Simulation summary

[r2SCAN+rVV10] S [P3121]: average S Bader charge = 0.00 e
[DFT (r2SCAN)] La4YCu5 [P4/mmm]: average La Bader charge = 1.19 e, average Y Bader charge = 1.52 e, average Cu Bader charge = -1.26 e
[r2SCAN+rVV10] BiTeSe [C2/m]: average Bi Bader charge = 0.98 e, average Te Bader charge = -0.24 e, average Se Bader charge = -0.74 e
[DFT (r2SCAN)] Sc2PdPtGa4 [Amm2]: average Sc Bader charge = 1.60 e, average Pd Bader charge = -1.27 e, average Pt Bader charge = -1.71 e, average Ga Bader charge = -0.05 e